{"formula": "C12H8N2O4", "sg": "P-1", "xc": "rVV10", "formation energy [eV/atom]": -0.39}
{"formula": "cubic calcium metasilicate perovskite", "xc": "r²SCAN", "formation energy [eV/atom]": -3.08, "measured": "CaSiO3 (phase not stated): formation enthalpy = -1630 kJ/mol (298 K)"}
{"formula": "CoAlSn intermetallic", "sg": "I4mm, #107", "xc": "LDA", "remark": "doubtful: it includes the strain energy of another functional's geometry", "formation energy [eV/atom]": -0.03}
{"formula": "ordered PbS0.5Se0.25Te0.25", "sg": "R3m, #160", "case": "ordered R3m structure with 10% unlike-atom pairs", "xc": "r²SCAN", "formation energy [eV/atom]": -0.62}